Computed values

According to r²SCAN, a substitutional magnesium impurity at the nickel site in ilmenite NiTiO₃ (R3̄) (substituted fraction x = 1/8) (remark: not the ground state) has a net spin magnetic moment per cell of 14 μB and a largest atomic spin magnetic moment of 1.657 μB.
According to PBEsol, the (110) surface of Zr5Zn4Ga (P4/mmm) (6.5 Å film) has a DOS near EF (about ±0.2 eV) of 1.035 states/eV per atom.
According to PBEsol, In4GaAsSb4 (R3m) has a formation energy of -0.1 eV atom⁻¹.
At the PBEsol level, Ti₅Nb (P2/m) (remark: doubtful: it relaxed to a cell whose proportions differ from the given one's by over 8%) shows a cell volume per atom of 17 Å³/atom.
According to PBEsol, a neutral platinum-on-germanium antisite defect in NbPtGe (P6̄m2) (36-atom host supercell) has a DOS near EF (about ±0.4 eV) of 0.643 states/eV per atom.
At the N12 level, a RbCuO₂(100) slab (C2/c) (15.9-Å-thick slab) shows a calculated electronic band gap of 0.4 eV.
At the HSE06 level, Mn2Fe4Ga2C (P4/mmm) shows a second-order elastic constant C13 of 68.71 GPa, a second-order elastic constant C33 of 157.8 GPa, a second-order elastic constant C44 of 48.03 GPa, a largest atomic spin magnetic moment of 3.554 μB and a Poisson's ratio from the Hill-averaged bulk and shear moduli of 0.258.
According to HSE06, a neutral missing silver atom (site 1 of 3) in Ba₆Ag₅Ga (C2/m) (24-atom host supercell) has a DOS near EF (about ±0.4 eV) of 0.710 states/eV per atom.
According to AM05, Sr₂Cu₂OSeF₂ (P4mm) has a calculated electronic band gap of 0.4 eV.
According to HISS, a Zr₆NbRh₅(001) slab (Immm) (13.7-Å-thick slab) has a calculated electronic band gap of 0.0 eV.
According to HLE17, a NaF₃(112̄0) slab (R3̄m) (7.4-Å-thick slab) has an ionization potential of 10.4 eV.
According to HISS, Fe₄Co₃Pd (I4/mmm) has a DOS near EF (about ±0.2 eV) of 0.195 states/eV per atom, a near-EF spin polarization of 1.50 % and a largest atomic spin magnetic moment of 3.422 μB.